SiSn (Iba2) / PET-MAD-S 1.6 (machine-learned potential) (remark: metallic, and in good metals electrons carry most of the heat; the lattice part leaves out scattering by electrons, so may be too high) / mean phonon thermal conductivity κ_ph at a temperature of 300 K: 9.194 W m⁻¹ K⁻¹ / average lattice thermal conductivity of the isotopically pure crystal at 300 K: 9.592 W m⁻¹ K⁻¹
PTi (Fm-3m, No. 225), at the lattice parameters of AlP / r²SCAN (remark: without LO-TO splitting) / ω_max(Γ): 310 cm-1